First-principles data

formula, symmetry, case, functional, result
monoclinic Sn2Cu3Ag3, Pm, "under biaxial strain of +3% in the (001) plane, other dimensions fixed", MACE-MPA-0 (machine-learned potential), energy relative to the unstrained structure 14.65 meV per atom; mean in-plane normal stress in the tension-positive convention 4.154 GPa
monoclinic Sn2Ge3Si7, Cm, uniaxially strained by +3% along [001], GFN1-xTB (tight binding), energy relative to the unstrained structure 7.739 meV per atom; tension-positive uniaxial stress 3.347 GPa
trigonal CSi3, P3m1, +5.4% shear deformation between [0001] and [1-100], PET-OMAD-S (machine-learned potential), energy relative to the unstrained structure 9.074 meV per atom; τ 3.552 GPa
LaYO3, P-3m1, +3.38% shear strain between [11-20] and [1-100], PET-OMAD-S (machine-learned potential), energy relative to the unstrained structure 2.235 meV per atom; τ 1.291 GPa
wurtzite zinc(II) sulfide, P6_3mc, "under biaxial strain of +2% in the (0001) plane, other dimensions fixed", PBE, energy relative to the unstrained structure 7.331 meV per atom; mean in-plane normal stress in the tension-positive convention 3.027 GPa
trigonal MoVC, P3m1, "under biaxial strain of +1% in the (11-20) plane, other dimensions fixed", SevenNet-l3i5 (machine-learned potential), energy relative to the unstrained structure 3.468 meV per atom; mean in-plane normal stress in the tension-positive convention 4.593 GPa
trigonal MoVN2, P-3m1, under biaxial strain of -3% in the (0001) plane, CHGNet 0.3.0 (machine-learned potential), energy relative to the unstrained structure 21.07 meV per atom; mean in-plane normal stress in the tension-positive convention -12.99 GPa
fcc yttrium trihydride, -, under biaxial strain of +2.4% in the (001) plane, PET-OMat-S (machine-learned potential), energy relative to the unstrained structure 1.888 meV per atom; mean in-plane normal stress in the tension-positive convention 1.570 GPa
trigonal ordered WSe0.5Te1.5, P3m1, "under biaxial strain of +3.6% in the (0001) plane, other dimensions fixed", rVV10, energy relative to the unstrained structure 30.56 meV per atom; mean in-plane normal stress in the tension-positive convention 5.019 GPa
rhombohedral ordered Ga0.5Al1.5O3, R-3, under biaxial strain of +1% in the (0001) plane, LDA, energy relative to the unstrained structure 3.121 meV per atom; mean in-plane normal stress in the tension-positive convention 5.330 GPa
orthorhombic Mo2W, Fmmm, "under biaxial strain of +1.5% in the (001) plane, other dimensions fixed", SevenNet-l3i5 (machine-learned potential), energy relative to the unstrained structure 13.39 meV per atom; mean in-plane normal stress in the tension-positive convention 8.578 GPa
cubic cesium lead trifluoride, Pm-3m, "+1% [111] uniaxial strain, lateral dimensions fixed", LDA, energy relative to the unstrained structure 0.372 meV per atom; tension-positive uniaxial stress 0.663 GPa